First-principles data

Q: What does r2SCAN+rVV10 give for the reaction O-Si(OEt)3* + H2O → O-Si(OH)(OEt)2* + EtOH (co-reactant's ligand exchange; following O-H* + Si(OEt)4 → O-Si(OEt)3* + EtOH; the grafted Si is bonded to two O of the surface) on hydroxylated monoclinic HfO$_2$($\bar{1}$11) with 2.3 terminal and 2.3 bridging OH/nm² (surface supercell of 1.31 nm²) (remark: other bonds change too)?
A: The zero-point vibrational contribution to the energy of reaction, from isolated reactants to isolated products is 0.05 eV.

Task: estimate the r2SCAN+rVV10 result for AlMe2(OiPr) adsorbed on fluorinated rutile SnO2(110), with 4.7 terminal F and 4.7 bridging F per nm² (coverage 0.78 per nm², intact) (remark: not checked against measurements; the gap nearly closes, so it's sensitive to the cell and method; depends on the slab's thickness; counts from the monomer, though the vapour can be largely dimers; at best metastable, as a reacted form is lower in r2SCAN+rVV10).
Answer: adsorption energy (negative if bound) -1.81 eV

Q: What does HSE give for $\mathrm{Cu_{Mg}}$ in MgO (#225) (spin-polarized, total moment 1 μB at charge state 0 and 0 μB at charge state -1)?
A: The generalised configuration coordinate offset ΔQ between the 0 and -1 charge states is 1.47 amu^½ Å and the largest atomic displacement between the 0 and -1 charge states is 0.19 angstrom.

Q: What does RPBE//rev-vdW-DF2 give for (CH3)3CNH2 adsorbed on Ru(0001) precovered with 1.3 dmbd per nm² (1.59 nm² cell, dmbd: 2,3-dimethylbutadiene) (remark: the same calculation in rev-vdW-DF2 missed its lab check on clean surfaces; the clean surface's cell may differ in width)?
A: The ΔE$_{ads}$ relative to the clean surface (positive = weaker adsorption) is 0.18 eV.

Q: What does PBEsol (partly with r2SCAN force constants) + T-matrix give for $\mathrm{In_{Be}}$ in α-BeO (net charge -1 e) (remark: not checked against measurements; the defect's scattering is probably a little low; a charged defect's resonance can depend on the cell's size; from a small supercell, whose images affect the defect strongly)?
A: The lowest resonant phonon-scattering frequency, sharp or broad, from the scattering phase shifts is 3.1 THz.

Q: What does ωB97X-D3(BJ) give for the transition state of the gas-phase reaction MoO2(acac)2 + SiH3NHSiH3 → MoO(N(SiH3)2)(acac)2(OH) (singlet path; second reactant: a molecular model of an imide bridge; surface modeled: silicon nitride; acac: acetylacetonate)?
A: The interatomic distance R(H-N) of the cleaving bond is 1.31 angstrom, the Mayer bond index of the breaking H···N bond is 0.36, the bond-forming Mo···N distance is 2.27 angstrom, the Mayer bond order (MBO) of the Mo–N bond being formed is 0.59, the bond-forming H···O distance is 1.17 angstrom and the Mayer bond order (MBO) of the H–O bond being formed is 0.54.

Q: What does RPBE on r2SCAN geometries give for an Sn atom dissolved interstitially in amorphous Ta$_{50}$C$_{25}$N$_{25}$ (largest-void insertion with ionic relaxation, mean of the per-site values) (remark: the same calculation in r2SCAN missed its lab check; a learned potential made the glass; other atoms move most in some hops; a lower path may be missing; an estimate, as the glass settled further at some sites; the glass settled further at some sites; single hops understate the barrier to diffusion)?
A: The E$_{sol}$ at the saddle point of the easiest hop, referenced to bulk Sn is 4.02 eV.

Task: estimate the r²SCAN result for a Zn atom (bonded to 5 O; 3.86 Å from the defect) at interstitial H (charge -1; as H on metal; nearest metals Zn at 1.6 Å, In at 1.9 Å, Zn at 2.1 Å, Zn at 2.6 Å and Zn at 3.2 Å) in amorphous InZnO_x (In/Zn = 1/2) (remark: not checked against measurements; a learned potential made the glass; usually not the lowest form at this charge; without the cell's charged background, about 0.2 eV higher per unit of positive charge; with the core hole its sign may differ).
Answer: ΔE$_B$(Zn 1s, initial state) with respect to the pristine-film Zn average -0.04 eV and ΔE$_B$(Zn 1s, initial state) with respect to the same site in the defect-free cell 0.02 eV

Task: estimate the r2SCAN with half a core hole result for an O atom (of a hydroxyl; neighbours Ga at 1.92 Å (which has 5 O), In at 2.18 Å (5 O); H at 0.980 Å; 0.98 Å from the defect) at interstitial H (charge +1; as a hydroxyl; nearest metals Ga at 2.5 Å, In at 2.6 Å, Zn at 2.7 Å, Ga at 2.9 Å and Ga at 3.3 Å) in a-In–Ga–Zn–O with cation ratio In:Ga:Zn = 1:3:2 (1 eV smearing, energy calibration from the experimental ZnO peak position) (remark: such values missed their lab check; a learned potential made the glass).
Answer: O K-edge onset energy (σ = 0.25 Mb) 533.63 eV, center of mass of the O K-edge XAS spectrum between 528 and 548 eV 540.16 eV, E$_{peak}$ (O K-edge XAS, peak 1 of 2) 537.4 eV and O K-edge absorption peak energy (2nd of 2 peaks) 540.2 eV

Task: estimate the HSE result for the ($\mathrm{Sc_{Hf}}$ + $\mathrm{La_{Hf}}$) complex in ordered Hf$_{0.5}$Zr$_{0.5}$O$_2$ (#7) (polar orthorhombic phase, Hf and Zr in alternate (001) planes, charge -1, spin 1/2, about C1 symmetry, nucleus: La with 8 O at 2.30 to 2.94 Å, part of the defect, 2.31 Å from the atom with the most spin) (remark: this charge is never the stable one; the isotropic part lacks core polarization).
Answer: ¹³⁹La isotropic hyperfine coupling constant 133 MHz and axial component T of the ¹³⁹La A-tensor (A∥ = a$_{iso}$ + 2T) 46.2 MHz

Q: What does optB88-vdW on rev-vdW-DF2 geometries give for an ordered monolayer of the phosphonic acid C6H6F9O3P (R-PO(OH)2 → RPO3H* + H*, R = 1H,1H,2H,2H-perfluorohexyl, H* on a surface anion) on bare monoclinic WO3(001) (remark: not checked against measurements; a small difference, which magnifies errors; at one density or more, protons moved, so the layer isn't quite the equation's product)?
A: The differential reaction energy per molecule from 1.84 to 3.69 molecules/nm² (negative = favorable) is -2.7 eV.

Task: estimate the r2SCAN ΔSCF on r2SCAN+rVV10 geometries result for a Cl atom (bonded to 3 La of the surface) of reacted Cl2 (split into 2 × Cl (on La)) on hydroxylated (0001) surface of hexagonal La$_2$O$_3$ with 10.0 OH groups per nm² (θ = 0.83 nm⁻²) (remark: not checked against measurements; one of several forms of this termination; the surface is metastable, as it has a lower form; other products may be lower; a little less sure, as it converged slowly).
Answer: BE(Cl 2p3/2) − BE(Cl 2p3/2, Cl bonded to Cl in Cl$_2$ gas) -5.85 eV and Cl 2p3/2 final-state shift with respect to Cl bound to Cl in gas-phase Cl$_2$ -1.96 eV

Task: estimate the RPBE//r2SCAN+rVV10 result for the reaction O-GaEt2* + O3 → O-GaEt(CH2CH2-OOOH)* (oxidant's insertion; following O-H* + GaEt3 → O-GaEt2* + C2H6; the grafted Ga is bonded to one O and one OH of the surface) on α-cristobalite SiO2(101) with 4.9 single silanols per nm² (1.63 nm² cell) (remark: not checked against measurements; a higher saddle may lie on the way; a lower path may exist; an electron probably moves on adsorption; one determinant describes ozone poorly; the surface has already gained unpaired spins).
Answer: transition-state energy relative to the adsorbed state 0.81 eV

Q: What does scalar-relativistic Hartree-Fock give for a single gas-phase pair of neutral Hf and Hg atoms (lowest state identified, atoms colliding head-on, vs. initial relative kinetic energy) (remark: not checked against measurements)?
A: The minimum approach distance at an energy of 1000 eV is 0.772 angstrom and the minimum approach distance at an energy of 3000 eV is 0.585 angstrom.

Q: What does RPBE//rev-vdW-DF2 give for the reaction Al(N(CH3)2)2(Me-amd)* → Al(N(CH3)2)2* + Me-amd* on Al-terminated NiAl(100) (Me-amd: N,N'-dimethylacetamidinate) (remark: the barrier may be far too high, as the path may not begin at the reactant's lowest pose)?
A: The activation energy from the adsorbed reactant is 0.49 eV and the transition-state energy referenced to the vapor-phase reactant is -1.07 eV.

Task: estimate the GGA-PBEsol result for $\mathrm{Ca_{i}}$ in anatase TiO$_2$ (at the global minimum of its migration energy profile) (remark: a rival form or path lies close; not checked against measurements).
Answer: lowest principal value of the elastic dipole tensor for q = +2, E$_F$ = E$_{VBM}$ (positive = expansive) 8.1 eV, middle eigenvalue of the elastic dipole tensor, charge state +2, E$_F$ at the valence band maximum (positive for lattice expansion) 16.0 eV and largest eigenvalue of the defect force-dipole tensor at charge +2, with the Fermi level at the valence band edge (positive when the defect expands the lattice) 31.8 eV

Task: estimate the r²SCAN result for a free-standing 1.28 nm thick (100) film of NiSi (Pnma) (20 atomic layers, both faces Si-terminated and cut 0.87 Å above the next Ni layer, with 5.4 N atoms/nm² adsorbed in an ordered layer on the top face, 300 K, current along [010], by projection on atomic spheres) (remark: partly reconstructed from the ideal cut; magnetic here, unlike the bulk, perhaps spuriously; functionals differ widely on its moments).
Answer: ballistic conductance projected onto the N adsorbate, normalized to the total 3.7 %, fraction of the ballistic conductance carried by layer 1 from the top (Si) 0.7 %, fraction of the ballistic conductance carried by layer 2 from the top (Ni) 13.7 %, fraction of the ballistic conductance carried by layer 3 from the top (Ni) 11.6 %, fraction of the ballistic conductance carried by layer 4 from the top (Si) 1.8 % and fraction of the ballistic conductance carried by layer 5 from the top (Si) 1.9 %

Q: What does transition-state theory with Eckart tunneling on PW6B95-D3(BJ)//ωB97X-D3(BJ) give for the vapor-phase conversion of B(CH$_2$CH$_3$)$_2$(CH$_3$) and Zn(C$_2$H$_5$)$_2$ into B(CH$_2$CH$_3$)$_3$ and Zn(C$_2$H$_5$)(CH$_3$) by exchange of ligands (remark: not checked against measurements)?
A: The log₁₀[k$_∞$(100 °C)/(cm³ molec⁻¹ s⁻¹)] is -19.2, the log₁₀[k$_∞$(200 °C)/(cm³ molec⁻¹ s⁻¹)] is -18.6, the log₁₀[k$_∞$(300 °C)/(cm³ molec⁻¹ s⁻¹)] is -18.3 and the log₁₀[k$_∞$(400 °C)/(cm³ molec⁻¹ s⁻¹)] is -18.0.

Task: estimate the rev-vdW-DF2 result for solid Fe(C8H7F3NOS)2(OtBu) (C8H7F3NOS has SMILES Cc1nc(C=C([O-])C(F)(F)F)sc1C) (molecular solid, space group: P$\bar{1}$, formula units per primitive cell: 2) (remark: this method missed its lab check on differences between like compounds; melting and decomposition are ignored; this method overstates metal-organics' vapor pressures, on average over tenfold; a very soft mode may overstate the entropy and pressure; this functional's sublimation energies depend on the pseudopotentials).
Answer: log₁₀(P$_{sat}$/Pa) at 25 °C -10.6, log₁₀(P$_{sat}$/Pa) at 175 °C -0.3, log₁₀(P$_{sat}$/Pa) at 225 °C 1.8, log₁₀(P$_{sat}$/Pa) at 275 °C 3.4 and solid–vapour equilibrium temperature at 1 Torr 508 K

Task: estimate the r2SCAN-D4/SMD//B3LYP-D4 result for the aqueous cleavage of the Si-O bond of Si(OH)3-OB(OH)2 (a cluster model of borosilicate glass) by F⁻ with NH4⁺ (with 3 extra water molecules treated explicitly, 1 mol L⁻¹ preassembled etchant, via an associative pathway) (remark: this method missed its lab check).
Answer: Gibbs energy of activation at 25 °C taken as the largest increase from the reactants or any preceding minimum 47.2 kJ mol⁻¹ and log10 of the Eyring rate constant per bond (s⁻¹) at 25 °C and 1 M preassociated etchant 4.5

Task: estimate the HSE result for $\mathrm{Ir_{Si}}$ in beta-Si$_3$N$_4$ (charge 0, spin 1/2, about Cs symmetry, nucleus: N with 2 Si at 1.69 to 1.71 Å and 1 Ir at 1.97 Å, 1.97 Å from the atom with the most spin, mean of 2 alike).
Answer: nitrogen-14 hyperfine interaction tensor eigenvalue closest to zero 0.50 MHz, principal component of A(¹⁴N) with the second-largest magnitude -1.27 MHz, largest-magnitude principal component of the nitrogen-14 hyperfine interaction 14.9 MHz and core contribution to A$_{iso}$(¹⁴N) -4.10 MHz

Task: estimate the r²SCAN result for $\mathrm{Pd_{Mo}}$ in Mo$_2$C (#60) (rich limits from the elemental reference phases or the onset of spontaneous vacancy formation, neglecting secondary compound phases) (remark: not checked against measurements).
Answer: solution energy of Pd under Mo-rich conditions, relative to bulk Pd 1.50 eV and solution energy of Pd under C-rich conditions, relative to bulk Pd 1.25 eV

Task: estimate the HSE result for germanium-site vanadium in rutile GeO$_2$ (#136) (charge -1, spin 1, about D2h symmetry, nucleus: Ge with 6 O at 1.84 to 1.93 Å, 2.87 Å from the atom with the most spin, mean of 2 alike) (remark: the isotropic part lacks core polarization).
Answer: ⁷³Ge A-tensor principal component with the smallest absolute value -13.0 MHz, intermediate-magnitude principal value of the ⁷³Ge hyperfine tensor -13.0 MHz and principal ⁷³Ge HFCC of greatest magnitude -13.5 MHz

Q: What does r2SCAN on r2SCAN+rVV10 geometries give for intact adsorbed SiBr4 on clean TiN(100) slab (θ = 0.86 nm⁻²) (remark: partly dissociated, with a bond stretched by over 18%; at best metastable, as a reacted form is lower)?
A: The adsorbate-modified work function is 4.62 eV.

Q: What does r²SCAN give for heavily Nb-doped α-Ga$_2$O$_3$ (R-3c), [Nb] = 6.5×10²⁰ cm⁻³ (1.56% of Ga sites) (neutral dopants arranged periodically, cell fixed to the undoped r2SCAN cell) (remark: not checked against measurements)?
A: The mean linear strain ε$_{lin}$ if the fixed-cell constraint were released is 0.180 %, the (c − c₀)/c₀ expected on cell optimisation is 0.182 %, the lattice strain perpendicular to the c axis upon cell relaxation is 0.179 %, the fractional lattice constant change divided by dopant number density is 2.78 Å³ and the calculated bandgap variation arising from impurity-induced lattice strain alone is -0.060 eV.

Q: What does PBEsol with a finer k-mesh on r2SCAN+rVV10 geometries give for a shorted capacitor of polar (Pca21) Hf0.5Zr0.5O2 (001) between Ti-ended TiN(111) electrodes (8 cation planes thick, ordered alloy, rock-salt TiN strained to fit the film, single domain, polarization counted from cubic fluorite, with Ga in place of all the outermost cations and 1/2 O removed for each outermost cation at its top interface, polarized toward the top interface) (remark: the same calculation in HSE06 missed its lab check; an interface reacted)?
A: The φ$_{Bn}$ at the interface where P points from the electrode into the film is 0.81 eV, the conduction-band offset from the electrode Fermi level (P toward the interface) is 1.38 eV, the hole barrier Φ$_h$ at the interface with negative bound polarization charge is 3.24 eV and the hole barrier height for polarization directed toward the interface is 2.67 eV.

Task: estimate the r²SCAN result for InGaZnO4 (R3m) with Sb on 25% of the Zn sites (3.1×10²¹ cm⁻³) (crystal with Ga and Zn in separate layers, periodic array of neutral dopants, at the undoped r2SCAN lattice, a competing form, site symmetry m) (remark: not checked against measurements).
Answer: ΔE with respect to the energetically preferred structure of site symmetry 1 0.16 eV, mean nearest-neighbour distance of antimony 2.133 angstrom, smallest first-neighbour distance around antimony 2.072 angstrom, longest bond length around Sb 2.159 angstrom and Sb off-center displacement 0.32 angstrom

Task: estimate the HSE06 on r2SCAN geometries result for an O atom (bonded to 2 Ga and 1 Zn; 3.27 Å from the defect) at an O vacancy (charge 0; the missing O was bonded to 2 Ga and 1 Zn; nearest metals Ga at 1.5 Å, Ga at 1.6 Å, Zn at 2.4 Å, Zn at 3.1 Å and Ga at 3.2 Å) in amorphous GaZnO_x (Ga/Zn = 2/1) (remark: such values missed their lab check; a learned potential made the glass).
Answer: ¹⁷O quadrupolar coupling constant C_Q 5.01 MHz

Task: estimate the transition-state theory with Eckart tunneling on ωB97M-V//ωB97X-D3(BJ) result for the gas-phase silylation Ni(EtCp)2 + SiH4 → Ni(EtCp)(SiH3) + EtCpH (EtCpH: 1-ethylcyclopentadiene) (remark: not checked against measurements).
Answer: log10 per-collision reaction probability (HPL, 100 °C) -27.3, log10 per-collision reaction probability (HPL, 200 °C) -22.5, log10 per-collision reaction probability (HPL, 300 °C) -19.3 and log10 per-collision reaction probability (HPL, 400 °C) -17.0

Q: What does r2SCAN ΔSCF give for $\mathrm{Au_{Zr}}$ in monoclinic ZrO$_2$ (#14) (charge -1, atom: Au with 4 O at 1.96 to 2.03 Å, part of the defect) (remark: such values missed their lab check, which had only other elements; the frozen core may make Au's shifts too large)?
A: The Au 4f core-level binding energy shift relative to substitutional Au on the Zr site in charge state -3 is 2.60 eV, the initial-state Au 4f binding-energy shift with respect to the Au_Zr defect with charge -3 is 2.93 eV and the final-state relaxation contribution to the Au 4f BE shift (reference: Au on the Zr sublattice at charge -3) is -0.33 eV.

Task: estimate the G0W0@ωB97X-D3(BJ)//ωB97X-D3(BJ) result for gaseous GeMe3(NC4H8) (name: trimethyl(pyrrolidino)germane) (remark: not checked against measurements).
Answer: E$_B$ of occupied level 15 (numbered from the HOMO, degenerate levels grouped) 22.0 eV, E$_B$ of occupied level 16 (numbered from the HOMO, degenerate levels grouped) 22.7 eV, E$_B$ of occupied level 17 (numbered from the HOMO, degenerate levels grouped) 23.0 eV, E$_B$ of occupied level 18 (numbered from the HOMO, degenerate levels grouped) 23.8 eV and E$_B$ of occupied level 19 (numbered from the HOMO, degenerate levels grouped) 27.6 eV

Task: estimate the r²SCAN result for $\mathrm{Ag_{In}}$ in bixbyite In$_2$O$_3$ (In site in a shell of 6 O, mean radius 2.19 Å, charge states 0 and -1 with net moments of 0 μB and 1 μB respectively) (remark: such values missed their lab check).
Answer: energy released on relaxing charge state 0 from the equilibrium geometry of charge state -1 to its own 0.77 eV, electron–phonon coupling strength (Huang–Rhys factor) in charge state 0, from the geometry of charge state -1 17, effective phonon energy ħΩ in charge state 0, along the 0/-1 configuration coordinate 40 meV, energy released on relaxing charge state -1 from the equilibrium geometry of charge state 0 to its own 0.87 eV, electron–phonon coupling strength (Huang–Rhys factor) in charge state -1, from the geometry of charge state 0 20 and effective phonon energy ħΩ in charge state -1, along the 0/-1 configuration coordinate 38 meV